Simulation summary

Within scalar-relativistic ωB97M-V, an isolated pair of neutral V and Tl atoms (lowest electronic state found, relative to the separate atoms) (remark: not checked against measurements) is found to have an interatomic potential at 0.7 Å of 763.4 eV, an interatomic potential at 0.8 Å of 453.4 eV and an interatomic potential at 0.9 Å of 281.7 eV.
Within CCSD(T)//ωB97X-D3(BJ), the electron-attachment-induced cleavage of vapor-phase CrOCl₂ into neutral CrCl₂ and the atomic oxygen anion (remark: not checked against measurements; some of this molecule's thresholds have a large triples correction) is found to have a thermodynamic energy threshold E_thr at 0 K of 3.62 eV.
Within DFT-r2SCAN, an O atom (bonded to 4 Zn; 2.94 Å from the defect) at an O vacancy holding one H (charge +1; as H on metal; the missing O was bonded to 1 Ga and 3 Zn; nearest metals Ga at 1.8 Å, Zn at 1.9 Å, Zn at 2.4 Å, Zn at 3.0 Å and Zn at 3.2 Å) in amorphous Ga-Zn-O with Ga:Zn = 1:2 (remark: such values missed their lab check; a learned potential made the glass) is found to have a ¹⁷O quadrupolar coupling constant C_Q of 2.26 MHz and a ηQ of 0.25.
the first intermediate in the aqueous cleavage of the Ti-N bond of Ti(OH)3-NHTi(OH)3 (a cluster model of the oxidised surface of a nitride of Ti) by Cl⁻ (3 further explicit waters, etchant at 1 mol/L, a path on which the metal first binds the new group; at this point: with the bond whole and a new group other than water on the metal) was studied in ωB97M-V/SMD//B3LYP-D4, where its Wiberg bond index (WBI) for the Ti-N bond to the departing group equals 0.89, its net atomic charge of the titanium centre from intrinsic atomic orbitals equals 1.41 e, its IAO charge on the leaving N equals -0.97 e and its Wiberg index of the Ti–Cl bond just formed equals 0.32.
Within ωB97M-V//ωB97X-D3(BJ), Cl atom loss from gaseous GaCl₂(OH₂) to form GaCl(OH₂) (remark: not checked against measurements) is found to have a 0 K bond dissociation energy of 2.27 eV.
Within DFT-HSE06, V_O in a TaC(001)/m-HfO₂(001)/TaC(001) stack (4.6 Å from the electrode's outer plane at interface 1, in the monoclinic HfO2, at a site bonded to 3 Hf, 7.5×10¹³ per cm²) (remark: one site in one model) is found to have an equilibrium defect charge state at the electrode's Fermi level of 0.00 e, a number of electrons the electrode gains from the defect, from Bader analysis of -0.01 and a smallest Hf-Hf separation across the vacancy of 3.37 Å.
Within scalar-relativistic LDA, an isolated pair of neutral Se and Hg atoms (lowest electronic state found, spin-unrestricted) (remark: unlike r2SCAN's) is found to have a number of spin-up minus spin-down electrons with the atoms 0.35 Å apart of 2, a number of spin-up minus spin-down electrons with the atoms 0.45 Å apart of 0.00 and a number of spin-up minus spin-down electrons with the atoms 2.4 Å apart of 0.00.
Within DFT-r2SCAN, a Zn atom (neighbours O at 2.04, 2.07, 2.08 and 2.11 Å; H at 1.71 Å; nearest metal Zn at 2.66 Å; 1.71 Å from the defect) at interstitial H (charge -1; as H on metal; nearest metals Zn at 1.7 Å, In at 1.9 Å, Zn at 2.4 Å, In at 3.1 Å and Ga at 3.5 Å) in amorphous InGaZnO₄ (remark: such values missed their lab check; a learned potential made the glass; usually not the lowest form at this charge) is found to have a ⁶⁷Zn NQCC (C_Q) of 15.0 MHz and a ηQ of 0.26.
Within optB88-vdW//r²SCAN+rVV10, HfCl4 adsorbed on a full inhibitor layer of butylphosphonic acid (bound by BuPO3H2 + OH* → PC4H10O3* + H2O; 3.3 per nm²) on amorphous HfO₂ with 6.7 OH/nm² (1.19 nm² cell) (remark: not checked against measurements; it binds more strongly between the inhibitors; one patch of a glass that a learned potential made) is found to have an energy of molecular adsorption, with negative values meaning bound of -1.25 eV.
a Si dangling bond back-bonded to three O atoms near the interface of SiO₂ on Si₀.₅Ge₀.₅(001) strained to Si (3.2 Å into the amorphous SiO2 from interface 2) was studied in TASK (remark: one site in one model; the same calculation in HSE06 missed its lab check), where its spacing of the (q/q−1) and (q+1/q) charge transition levels, U_eff = ε(q/q−1) − ε(q+1/q), at q = 0 equals 1.78 eV.
Within r²SCAN+rVV10, vacancy-compensated Y-doped Pca2₁ ZrO₂, Y on 6.25% of cation sites and vacancies on 1.56% of O sites ((001) film at +1% biaxial strain, one quasi-random Zr30Y2O63 cell, single domain, axis 1 the long one and 3 along the polarization as counted from fluorite) (remark: not checked against measurements) is found to have an elastic stiffness C11 of 311 GPa, an elastic stiffness C22 of 363 GPa, an elastic stiffness C33 of 352 GPa, an elastic stiffness C23 of 116 GPa, an elastic stiffness C13 of 95 GPa and an elastic stiffness C12 of 114 GPa.
Within DFT-r2SCAN, silicon at a coherent Σ3 (111)[1-10] twin boundary in face-centered cubic iridium (substituting for Ir, 3.12 solute atoms per nm²) is found to have a minimum Si-Ir internuclear distance of 2.66 Å, a net Bader charge of the Si solute atom of 1.00 e and an expansion normal to the boundary relative to the clean boundary of -0.03 Å.
nitrogen substituting for oxygen in amorphous indium gallium zinc oxide (In:Ga:Zn = 2:3:1) (at an O site originally bonded to Ga at 1.83 Å, Ga at 1.87 Å, In at 2.16 Å, Fermi level at the conduction band minimum, against ½N2 and ½O2) was studied in HISS (remark: a learned potential made the glass; not checked against measurements, and a related check on crystals missed; one site in one model), where its formation energy in charge state +1 equals 6.64 eV and its formation energy in charge state -1 equals 3.50 eV.
IrCuAl₂ in Cmme (r2SCAN structure, axes a < c < b) was studied in HSE06 + Boltzmann transport with a constant mean free path (remark: not checked against measurements), where its three-axis average of the transverse orbital MR at a field-mean free path product of 100 T nm equals 0.76 %, its three-axis average of the transverse orbital MR at a field-mean free path product of 1000 T nm equals 48 %, its relative resistivity change from orbital motion in a longitudinal magnetic field, averaged over three axes at Bℓ = 100 T nm equals 0.20 % and its relative resistivity change from orbital motion in a longitudinal magnetic field, averaged over three axes at Bℓ = 1000 T nm equals 4.3 %.
Within HSE06 on r²SCAN geometries, an O atom (bonded to 1 In, 2 Ga and 1 Zn at 1.93 to 2.35 Å) in amorphous In-Ga-Zn oxide (In:Ga:Zn = 2:2:1) (defect-free, quenched sample 1) (remark: such values missed their lab check; a learned potential made the glass) is found to have a ¹⁷O quadrupolar coupling constant C_Q of 4.71 MHz.
Within r²SCAN on HSE06 geometries, an oxygen divacancy in alpha-quartz GeO₂ (charge -1, spin 1/2, about C2 symmetry, nucleus: O with 2 Ge at 1.71 to 1.83 Å, 1.83 Å from the atom with the most spin, mean of 2 alike) is found to have an eQV_zz/h at the ¹⁷O nucleus of -7.27 MHz and a site spin magnetisation (Voronoi-cell integration) of 0.019 electrons.
anatase TiO2 with 5 Sn for Ti in 8 formula units (one quasi-random cell, stress-free, space group P2, the ideal anatase cell's axes a ≤ b, single domain at 0 K and fixed strain) was studied in r²SCAN+rVV10 with PBEsol's Born charges and ε∞ (remark: this method missed its lab check), where its differential permittivity along b averaged over fields from −1 to +1 MV/cm equals 16.0, its change in b-axis polarization from 0 to 1 MV/cm, for the stiffer sign of the field equals 1.32 μC cm⁻², its stored energy density at 1 MV/cm along the b axis for the stiffer field polarity equals 0.66 J/cm³, its induced polarization along b at 1 MV/cm for the field polarity with the larger response equals 1.33 μC cm⁻² and its energy storage density at 1 MV/cm along b, in the softer direction equals 0.67 J/cm³.
aqueous Si-Cl scission on post-halogen-etch Si (Si(SiH₃)₃-Cl cluster) with F⁻ as the attacking species (2 further explicit waters, etchant at 1 mol/L, associative path) was studied in r²SCAN-D4/SMD//B3LYP-D4 (remark: this method missed its lab check; the change with temperature is unreliable; rough, as its top isn't a saddle), where its decadic logarithm of the Eyring–Polanyi rate per bond in s⁻¹ at 80 °C with etchant at 1 mol dm⁻³ equals 6.9.
Within RPBE//rev-vdW-DF2, the reaction Ti(N(CH3)2)Cl* → TiCl* + N(CH3)2* on Al-terminated γ-TiAl(110) (remark: this method puts whole depositions too far uphill; may include the slab's own magnetism) is found to have a ΔE of reaction with adsorbates at infinite separation of 0.61 eV.
MoCl5 adsorbed on a full inhibitor layer of aniline (bound by aniline → C6H6N* + ½ H2; 4.3 per nm²), less one molecule per cell, on clean NiAl(110) (0.92 nm² cell) was studied in r²SCAN+rVV10 (remark: the inhibitors move aside, over an unknown barrier), where its shortest distance from the molecule's Cl to the surface's Al equals 2.31 Å, its precursor Mo height relative to the top of the undisturbed layer (highest heavy atom) equals -3.1 Å and its net Bader charge on the adsorbed molecule equals -1.86 e.
The reaction H* + H* → H2(g) (recombinative desorption) at the two atoms of one dimer (Si-H and C-H) on otherwise unpassivated Si(001)-(2×1) (2.36 nm² cell) was studied in r²SCAN+rVV10 (remark: this method missed its lab check on barriers), where its barrier height equals 2.78 eV and its reverse barrier height with respect to the products in their adsorbed state equals 0.63 eV.
the gas-phase reaction W(CO)5(NH3) → W(CO)4(NH3) + CO was studied in a collision-limit estimate on ωB97M(2)//PBE0-D3(BJ) (remark: not checked against measurements), where its upper limit of log10 k∞ (k∞ in s⁻¹) at 200 °C equals -0.3, its upper limit of log10 k∞ (k∞ in s⁻¹) at 300 °C equals 3.1 and its upper limit of log10 k∞ (k∞ in s⁻¹) at 400 °C equals 5.5.
Within RPBE//rev-vdW-DF2, the elementary step *Al(CH₃CH(CH₂)CH₃)2Cl → *Al(CH₃CH(CH₂)CH₃)Cl + *CH₃CH(CH₂)CH₃ over the Al-terminated RuAl (100) facet is found to have a transition-state energy relative to the adsorbed reactant of 0.59 eV and a transition-state energy relative to the gas-phase reactant of 0.12 eV.
the reaction CH2COH* → CHCOH* + H* on Ni(111) was studied in RPBE//rev-vdW-DF2 (remark: not checked against measurements), where its ΔE of reaction with adsorbates at infinite separation equals -0.53 eV.
S on O's site in Dy2O3 in Ia-3 (with the pure elements as reservoirs) was studied in DFT-HSE06 (remark: the guest's 4f shell is frozen; not checked against measurements), where its defect formation energy at mid-gap equals 3.90 eV, its energetically most favorable charge state, Fermi level halfway between VBM and CBM equals 0.00 e, its formation energy E_f of the defect with charge +4 for a Fermi level at the top of the valence band equals -1.47 eV, its formation energy E_f of the defect with charge +2 for a Fermi level at the top of the valence band equals 0.49 eV, its formation energy E_f of the defect with charge 0 for a Fermi level at the top of the valence band equals 3.90 eV and its formation energy E_f of the defect with charge -1 for a Fermi level at the top of the valence band equals 9.08 eV.
A C atom (bonded to H and 2 C; C-C 1.39 to 1.40 Å) of intact adsorbed ZrCp(NMe2)3 on bare α-Al2O3(0001) (coverage 0.73 per nm²) was studied in PBEsol ΔSCF on r²SCAN+rVV10 geometries (remark: its lab check passed, but had no case like this; partly dissociated, with a bond stretched by over 18%; at best metastable, as a reacted form is lower), where its C 1s core ionization energy (relative to the vacuum level of the surface with no adsorbate, calibrated using one experimental peak) equals 289.26 eV.
The solute Mn on the (100) surface of Cu in Fm-3m (unreconstructed, with the step along [011], on the vicinal (9 -1 1) surface with terraces 11.4 Å wide, one Mn per 7.6 Å of step, with Mn in place of a top-layer Cu atom in the terrace's middle) was studied in r²SCAN+rVV10 on rescaled PBEsol geometries, where its Mn magnetic moment equals 4.2 μB.
Within B2GP-PLYP-D3(BJ)//ωB97X-D3(BJ), the gas-phase dissociative electron attachment e⁻ + Mo(iPrCp)2 → Mo(iPrCp)⁻ + iPrCp (remark: not checked against measurements) is found to have a thermodynamic energy threshold E_thr at 0 K of 4.89 eV.
Within rev-vdW-DF2 on r²SCAN+rVV10 geometries, one triplet O2 molecule in silicon (amorphous, hydrogenated, 10 at.% H, cell formula H₁₂Si₁₀₈) (at one cell's lowest site, centred 2.39 Å from the nearest atom of the undisturbed glass, closest contact O to H 2.43 Å) (remark: not checked against measurements; a learned potential made the glass; the search can miss sites where the gas takes an electron or reacts; for the intact gas, which may also react with the glass) is found to have a ΔE_sol (free gas → dissolved state, negative if exothermic) of -0.18 eV.
Within scalar-relativistic Hartree-Fock, a single gas-phase pair of neutral C and O atoms (lowest electronic state found, head-on collision, by centre-of-mass energy) (remark: not checked against measurements) is found to have a closest-approach distance at 1 eV of 0.851 Å, a closest-approach distance at 3 eV of 0.832 Å, a closest-approach distance at 10 eV of 0.779 Å, a closest-approach distance at 30 eV of 0.689 Å, a closest-approach distance at 100 eV of 0.546 Å and a closest-approach distance at 300 eV of 0.3837 Å.
the gas-phase dissociative ionization e⁻ + SiCl3(NSi2H6) → SiCl3 + NSi2H6⁺ (rearranged) + 2 e⁻ was studied in ωB97M-V//ωB97X-D3(BJ) (remark: not checked against measurements), where its thermodynamic energy threshold E_thr at 0 K equals 10.74 eV.
Within r²SCAN-D4//ωB97X-D3(BJ), the gas-phase dissociative ionization e⁻ + GaCl(AsH3) → Ga(AsH3) + Cl⁺ + 2 e⁻ (remark: not checked against measurements) is found to have a thermodynamic energy threshold E_thr at 0 K of 17.67 eV.